Calculated properties

Formula & System & Functional & Remark & Vertical level above valence band of Ge (charge -1 to -2) [eV] & Relaxation energy after the vertical transition (charge -1 to -2) [eV] & Vertical level above valence band of Ge (charge -2 to -1) [eV] & Relaxation energy after the vertical transition (charge -2 to -1) [eV] & Mass-weighted displacement ΔQ between the charge states (-1/-2) [amu^½ Å] \\
\hline
a Ge vacancy near the interface of SiO2 on Ge(001) & 2.0 Å into the Ge from interface 1, at a site bonded to 4 Ge & HSE06 hybrid DFT & one site in one model; a metastable level; not converged with the cell's size; this method missed its lab check & 0.42 & 0.32 & -0.01 & 0.11 & 4.0 \\